First-principles data

Formula & Symmetry & Theory & Remark & Energy of formation [eV per atom] \\
\hline
orthorhombic PdTa2O6 & Cmmm & LDA & doubtful: it includes the strain energy of another functional's geometry & -2.45 \\